HSE06 gives FeIrSi2 (space group P4/mmm) a ΔE_f of -0.11 eV atom⁻¹.

r²SCAN+D3(BJ) gives BFCl2 (space group Cmcm) (at 3 gigapascals) (remark: without LO-TO splitting) a highest phonon wavenumber at q = 0 (without LO–TO splitting) of 1274 cm^-1.

HSE06 predicts that V3ZnC2 (space group P6_3/mmc) has a calculated electronic band gap of 0.00 eV.

PBEsol predicts that CuZn2Ga (space group P4/mmm) (remark: without LO-TO splitting) has a highest phonon wavenumber at q = 0 (without LO–TO splitting) of 241 cm^-1.

PET-OMAD-S (machine-learned potential) gives La2Pd2PBiO2 (space group P4mm) (at 10 gigapascals) an atomic volume of 17.1 Å³ per atom.

r2SCAN gives MgIr2Sn2 (space group P-3m1) (under biaxial strain of +1.5% in the (11-20) plane, other dimensions fixed) an average distance from each atom to its closest neighbor of 2.719 Å, a shortest bond length from Sn to its first coordination sphere of 2.707 Å and a d_max from Sn to its first coordination shell of 2.808 Å.

HISS gives HfTiNS (space group P-3m1) a density of electronic states g(E) within roughly 0.2 eV on either side of the Fermi level of 0.325 states/eV per atom.

r2SCAN gives YScSeS (space group Cm) a ΔE_f of -2.08 eV atom⁻¹.

PBEsol gives Be5Se2Te3 (space group I-4m2) a lowest q = 0 optical phonon frequency ν_opt (minus sign if imaginary) of 68.56 cm^-1, an ε_∞ (isotropic average) of 7.056, a long-wavelength index of refraction (isotropic average) of 2.656 and a birefringence Δn (n_e − n_o) of -0.004.

r²SCAN+rVV10 gives NiPt3Si8 (space group Pm-3m) a calculated electronic band gap of 0.00 eV.

r2SCAN gives In2S2Se (space group I41md) a mass per unit volume of 3.962 g/cm³, an average distance from each atom to its closest neighbor of 2.489 Å, a unit-cell parameter a of 7.402 Å, a unit-cell edge length c of 11.41 Å and an In-site bond length averaged over the 4 nearest neighbours of 2.523 Å.

r²SCAN+D3(BJ)-ATM predicts that CdPt5Sb (space group P4/mmm) has an atomic volume of 17.3 Å³ per atom.

r2SCAN gives KSrMg4 (space group F-43m) a longitudinal wave velocity of the polycrystalline aggregate of 4.599 km/s, a v_t (polycrystal) of 2.647 km/s and a Debye temperature Θ_D from the average sound velocity of 274.6 K.

HSE06 predicts that Ba2PbSnSe3S (space group Pm) (uniaxial strain ∥ [001]: +2%) has a calculated electronic band gap of 1.80 eV.

PBEsol+DMFT predicts that MgScRh4 (space group F-43m) has a highest long-lived on-site d-electron moment in the paramagnetic (PM) phase of 0.075 μB, a largest instantaneous d-shell magnetic moment of 1.217 μB and an effective mass enhancement of 1.170.

TM predicts that SnGe (space group Cmc2_1) has a density of electronic states g(E) within roughly 0.2 eV on either side of the Fermi level of 0.512 states/eV per atom and a ⟨v_F⟩ of 8.449 10⁵ m/s.

PBEsol+U predicts that manganese(II) oxide (MnO) (space group Cmc2_1) has a net magnetization of 0.00 μB/atom.

PET-MAD-S 1.6 (machine-learned potential) predicts that La3YTe4F4 (space group P2/m) (remark: doubtful: the cell and its end members may not have kept one structure) has an alloy formation enthalpy from the R-3m parent compounds LaTeF and YTeF of 48.56 meV/atom.

PBEsol gives Sn2AsS (space group R-3m) (uniaxial strain ∥ [11-20]: -2.4%) a calculated electronic band gap of 0.00 eV.

HSE06 predicts that BaRh2Sn (space group R-3m) has an atomic volume of 24.7 Å³ per atom.

MACE-MPA-0 (machine-learned potential) gives ScZr3Ge2 (space group P-4m2) an elastic constant C44 of 61.07 GPa, a ν_H of 0.239, a longitudinal wave velocity of the polycrystalline aggregate of 5.257 km/s, a v_t (polycrystal) of 3.080 km/s and a Debye temperature Θ_D from the average sound velocity of 374.9 K.

HSE06 gives TiNbN (space group P4/nmm) a calculated electronic band gap of 0.00 eV.

r2SCAN predicts that SrAl2Te4 (space group I422) (-2.25% (001) biaxial strain) has an E(ε) − E(0) of 5.748 meV/atom and a ⟨σ_∥⟩ (tension positive) of -1.269 GPa.

LDA gives In5GaS8 (space group I-4) (uniaxial strain ∥ [110]: +1%) a density of electronic states g(E) within roughly 0.4 eV on either side of the Fermi level of 0.258 states/eV per atom.

LDA gives BiInS3 (space group Cmc2_1) a ΔE_f of -0.52 eV atom⁻¹.

PBEsol gives stannite-type CuMn2InSe4 a ΔE_f of -0.35 eV atom⁻¹.

PBEsol gives K2ZnSe2 (space group Immm) a highest zone-center phonon frequency of the computed cell of 197.3 cm^-1.

HSE06 predicts that Ba2CaH6 (space group Fm-3m) has a ΔE_f of -0.40 eV atom⁻¹.

r2SCAN predicts that In3Ga2As5 (space group R3m) (+3% (0001) biaxial strain) has a calculated electronic band gap of 0.17 eV.

HSE06+D3(BJ) gives ZrSn2S4Se2 (space group P3m1) (uniaxial strain ∥ [11-20]: -3%) a calculated electronic band gap of 0.84 eV.

r2SCAN predicts that lead zirconate (PbZrO3) (space group P2_1/m) (at 16 gigapascals) has a d_max from Zr to its first coordination shell of 2.242 Å and a relative change in volume ΔV/V_0 of -10.69 %.

HSE06 predicts that Ca6SiGeO2 (space group Fm-3m) has a mass per unit volume of 2.966 g/cm³, an average distance from each atom to its closest neighbor of 2.550 Å, a unit-cell parameter a of 9.419 Å, an average distance between Ge and its 12 nearest neighbours of 3.330 Å and an average distance between Si and its 12 nearest neighbours of 3.330 Å.